DFT results

B8 Hf3 O20 Sn1 (space group P1, #1) by r2SCAN meta-GGA → formation energy -2.83 eV/atom
F9 Na1 O3 Rb4 Ti1 W1 (space group Pm, #6) by r2SCAN meta-GGA → volume 16.6 Å³/atom
Mo2 Pd1 (space group P1̄, #2), no spin by r2SCAN meta-GGA → volume 15.4 Å³/atom
Co1 Fe1 Si4 Tc2 Th2 (space group Ibam, #72) by r2SCAN meta-GGA → bulk modulus 144 GPa
Hf5 Hg3 N3 (space group R3m, #160) by r2SCAN meta-GGA → shear modulus 71 GPa, Young's modulus 185 GPa
In1 Nd2 Ni2 (space group I4₁/amd, #141), (110) surface, no spin by r2SCAN meta-GGA → surface energy 1.08 J/m2
black dioptase (CuSiO3) (space group R-3) by r2SCAN meta-GGA → largest atomic moment 0.67 μB, magnetisation 0.00 T, lead of parallel spins over the best other order -22 meV per magnetic atom
C2 Ta1 Zr1 (space group R3̄m, #166) by DFT (PBEsol) → net magnetic moment 0.00 μB/atom
Li2CuSbS4 (space group I-42m), (110) surface by r2SCAN meta-GGA → surface energy 0.42 J/m2
ordered Hg₀.₂₅Zn₀.₇₅Te (space group I4̄2m, #121) by G0W0 from r2SCAN (with r2SCAN's spin-orbit coupling added) → calculated least direct gap by G0W0 with spin-orbit coupling 1.52 eV, calculated excess of the least direct gap over the band gap by G0W0 with spin-orbit coupling 0.00 eV
Be1 Si1 Y2 (space group Amm2, #38) by r2SCAN meta-GGA → shear modulus 56 GPa, Young's modulus 135 GPa
Be1 Nb8 Ni1 Si2 (space group P422, #89) by r2SCAN meta-GGA → shear modulus 121 GPa, Young's modulus 302 GPa
As1 Bi1 O3 (space group P2₁/c, #14) by r2SCAN meta-GGA → density 6.40 g/cm³, energy above competing phases 34 meV/atom, cohesive energy 4.04 eV/atom
Ge1 O6 Sr2 Ti1 (space group P4/mmm, #123), (101) surface, another cut by r2SCAN meta-GGA (remark: may be polar) → surface energy 1.50 J/m2
NaHf5Zr4Al6C12Bi2 (space group P-3m1) by r2SCAN meta-GGA → volume 13.8 Å³/atom
Cu14 Mg1 O16 (space group P1̄, #2) by r2SCAN+U+rVV10 → calculated band gap 0.00 eV
Ra4 Sb3 (space group I4̄3d, #220) by DFT (PBEsol) → density 7.03 g/cm³, energy above competing phases 32 meV/atom, states at Fermi level 1.29 per eV per atom
Ca7 O32 Re8 (space group P4̄, #81) by r2SCAN meta-GGA → largest atomic moment 0.33 μB, magnetisation 0.00 T, lead of parallel spins over the best other order -2 meV per magnetic atom
H5 Li4 Rh1 (space group I4/m, #87), face: (0 0 1) by r2SCAN meta-GGA → mean surface energy of the equilibrium shape 0.49 J/m², share of the equilibrium shape on its main form of face 61 %, flatness of the equilibrium shape 1.35, elongation of the equilibrium shape 1, sphericity of the equilibrium shape 0.91, formation energy of a 5 nm particle -0.420 eV per atom
Ca1 O1 (space group P6₃/mmc, #194) by HSE06 hybrid DFT → calculated band gap 5.04 eV; vs lab value: Ca1 O1 (rocksalt, Fm-3m): band gap = 6.9 eV
Pt1 Sb1 Sn1 (space group P2₁3, #198) by r2SCAN meta-GGA → volume 23.2 Å³/atom
Ir5 Si4 (space group P4/m, #83) by r2SCAN meta-GGA → calculated band gap 0.00 eV
O4 Pb3 (space group P4₂/mbc, #135) by DD-r2SCANH with spin-orbit coupling → calculated band gap 2.59 eV; vs lab value: band gap = 2.1 eV (diffuse reflectance spectroscopy)
Ba3 N1 Te1 (space group Cmcm, #63) by r2SCAN meta-GGA → bulk modulus 23 GPa
B1 Li1 O2 (space group P2₁/c, #14), (001) surface by r2SCAN meta-GGA → ionization energy 6.61 eV
Al2 Mg2 Ni3 (space group I4/mmm, #139) by r2SCAN meta-GGA → calculated band gap 0.00 eV
MnFe4Co6Si (space group C2/m) by r2SCAN meta-GGA → density 8.05 g/cm³, energy above competing phases 24 meV/atom, cohesive energy 4.86 eV/atom, states at Fermi level 0.19 per eV per atom
Ge3Ir2Te3 (space group R-3) by r2SCAN+rVV10 → volume 22.6 Å³/atom
Hg2CdTeSe2 (space group Cmc21) by r2SCAN+rVV10 → density 7.20 g/cm³, energy above competing phases 44 meV/atom, cohesive energy 2.11 eV/atom
Al6 Pd2 Pt1 (space group Immm, #71) by DFT (PBEsol) → bulk modulus 126 GPa
SrPtO3 (space group Pbca) by G0W0 from r2SCAN → calculated band gap by G0W0 3.96 eV
AgMo7Te3Se11 (space group R3) by r2SCAN+rVV10 → mean surface energy of the equilibrium shape 0.46 J/m², share of the equilibrium shape on its main form of face 57 %, flatness of the equilibrium shape 3.42, elongation of the equilibrium shape 1, sphericity of the equilibrium shape 0.73, formation energy of a 5 nm particle -0.416 eV per atom